Computed values

[HSE06 ΔSCF on r2SCAN+rVV10 geometries] hydroxylated monoclinic HfO2(-111), with 2.3 terminal OH and 2.3 bridging OH per nm², surface Hf atom (bonded to 6 O, and to C of the adsorbate; 1.6 Å below the adsorbate-free surface's top heavy atom) beside intact adsorbed pyrrole, coverage 0.76 per nm² (remark: its lab check passed, but had no case like this; its calibration, in a metal, may not carry over; less sure for a transition metal in a compound): Hf 4f7/2 binding energy (referenced to the vacuum level of the adsorbate-free surface, calibrated to one measured line) = 21.50 eV
[r2SCAN ΔSCF on r2SCAN+rVV10 geometries] hydroxylated α-cristobalite SiO2(101) (single silanols, 4.9 OH/nm²), Hf atom (in Br2HHfO; bonded to O and 2 Br, and to 2 O of the surface) of the adsorbed product of the step O-HfBr3* + H2O → O-HfBr2(OH)* + HBr (earlier: HfBr4 binds at O-H and loses Br as HBr), surface coverage 0.61 nm⁻² (remark: its lab check passed, but had no case like this; its calibration, in a metal, may not carry over; the product may have lower forms; less sure for a transition metal in a compound): Hf 4f7/2 binding energy (referenced to the vacuum level of the adsorbate-free surface, calibrated to one measured line) = 22.55 eV